First-principles data

Within DFT (PBE), Li3 Pt1 in Fm-3m, #225 is found to have a density of states within about 0.2 eV of the Fermi level of 0.317 states/eV per atom and a mean Fermi velocity of 6.350 10⁵ m/s. Within r2SCAN meta-GGA, Au1 Bi2 Sb2 in Aea2, #41 is found to have a density of states within about 0.2 eV of the Fermi level of 0.411 states/eV per atom. Within PW91, copper aluminium diselenide (CuAlSe2) in Amm2, #38 is found to have a density of states within about 0.2 eV of the Fermi level of 0.200 states/eV per atom and a mean Fermi velocity of 8.432 10⁵ m/s. Ba1 Bi2 in P6/mmm, #191 was studied in DFT-LDA (remark: doubtful), where its density of states within about 0.2 eV of the Fermi level equals 0.681 states/eV per atom and its mean Fermi velocity equals 5.457 10⁵ m/s. Within DFT (PBE), Al1 Ga2 Mn2 in Cmmm, #65 is found to have a density of states within about 0.2 eV of the Fermi level of 0.609 states/eV per atom, a spin polarisation near the Fermi level of -27.00 % and a largest spin moment on one atom of 2.632 μB. Within DFT (PBEsol), PtNi5Al2 in R-3m (at 4 GPa) is found to have a density of states within about 0.2 eV of the Fermi level of 0.737 states/eV per atom. Within DFT (PBEsol), Co1 Fe1 Ge1 V1 in F-43m, #216 (uniaxially strained by -2.25% along [111], zero transverse strain) is found to have a density of states within about 0.2 eV of the Fermi level of 0.530 states/eV per atom, a mean Fermi velocity of 1.868 10⁵ m/s, a spin polarisation near the Fermi level of 78.96 % and a largest spin moment on one atom of 1.089 μB. Bi1 Na1 in P4/mmm, #123 (under 1.5 GPa) was studied in revPBE, where its density of states within about 0.2 eV of the Fermi level equals 0.370 states/eV per atom and its mean Fermi velocity equals 10.37 10⁵ m/s. Within BLYP, C1 Ni1 Sn1 in F-43m, #216 is found to have a density of states within about 0.2 eV of the Fermi level of 0.525 states/eV per atom and a mean Fermi velocity of 5.236 10⁵ m/s. C1 N1 Ti1 V1 in R3m, #160 was studied in revPBE, where its density of states within about 0.2 eV of the Fermi level equals 0.441 states/eV per atom and its mean Fermi velocity equals 4.103 10⁵ m/s. Nb3Ti2N5 in I4/mmm was studied in PW91, where its density of states within about 0.2 eV of the Fermi level equals 0.458 states/eV per atom. Within DFT (PBEsol), ordered NiSi0.25Ge0.75 in Pm, #6 (biaxially strained by -1% in the (001) plane) is found to have a density of states within about 0.2 eV of the Fermi level of 0.307 states/eV per atom, an energy relative to the unstrained cell of 2.085 meV/atom and a mean in-plane stress, positive in tension of -2.619 GPa. H6 Mg1 Zr1 in R-3m, #166 was studied in BLYP (remark: doubtful: the k-mesh, or the interpolation on it, may be too coarse), where its density of states within about 0.2 eV of the Fermi level equals 0.033 states/eV per atom. Ga1 In1 Li1 Pt1 in F-43m, #216 (at the lattice parameters of LiPtAgGa) was studied in TPSS, where its density of states within about 0.2 eV of the Fermi level equals 0.237 states/eV per atom and its mean Fermi velocity equals 10.61 10⁵ m/s. Ge1 Mo1 Si3 Ti1 in C2, #5 (biaxially strained by -0.75% in the (001) plane) was studied in RPBE, where its density of states within about 0.2 eV of the Fermi level equals 0.426 states/eV per atom, its energy relative to the unstrained cell equals 1.367 meV/atom and its mean in-plane stress, positive in tension equals -2.058 GPa. Cu1 Zr1 in Pm-3m, #221 (uniaxially strained by -1% along [110]) was studied in DFT (PBEsol), where its density of states within about 0.2 eV of the Fermi level equals 1.359 states/eV per atom, its mean Fermi velocity equals 2.980 10⁵ m/s, its energy relative to the unstrained cell equals 0.479 meV/atom and its uniaxial stress, positive in tension equals -0.746 GPa.